Computed values

transition-state theory on rev-vdW-DF2//r²SCAN+rVV10 predicts that the etch step (*Si)GeHF2 → *SiF + GeHF(g) (GeHF leaving) on Si(111) with one H bonded to every outermost Si atom (1.15 nm² cell) (remark: r2SCAN+rVV10 missed its lab check on barriers) has a log10 of the rate coefficient for barrier crossing in s⁻¹ at 25 °C of -5.5, a log10 of the rate coefficient for barrier crossing in s⁻¹ at 250 °C of 2.5 and a log10 of the rate coefficient for barrier crossing in s⁻¹ at 600 °C of 6.7.

ωB97M-V/SMD//B3LYP-D4 gives transition state 2 of the Si(OH)3-NHSi(OH)3 + HF2⁻ reaction in water (Si-N cleavage, silicon nitride cluster model) (3 further explicit waters, etchant at 1 mol/L, associative path; at this point: Si-N breaks) a Si-N Wiberg bond order (bond to the leaving group) of 0.22, an IAO-derived charge of the silicon center of 1.93 e and an IAO-derived partial atomic charge on the N being displaced of -1.01 e.

r²SCAN predicts that polar orthorhombic (Pca21) HfO2 with Y on 3.12% of the cation sites and Nb on 3.12% of the cation sites (stress-free, one quasi-random Hf30YNbO64 cell, uniform polarization reversal through the tetragonal structure) (remark: not checked against measurements) has a transition-state energy for polarization switching, relative to the initial polar state of 73.4 meV per formula unit, an energy of the switched state relative to the initial state, with the dopant sites unchanged of -1.6 meV per formula unit and a ferroelectric polarization P_s along c, half of the total reversal 2P_s of 51.7 μC cm⁻².

RPBE//rev-vdW-DF2 predicts that cyclo[CH2CH2CH2CH2CH2]_ads → cyclo[CH2CH2CH2CH2CH]_ads + H_ads at the Co/Si-terminated CoSi(100) surface (remark: the reactant is unbound in this method, so this means little) has an activation energy from the adsorbed reactant of 0.85 eV.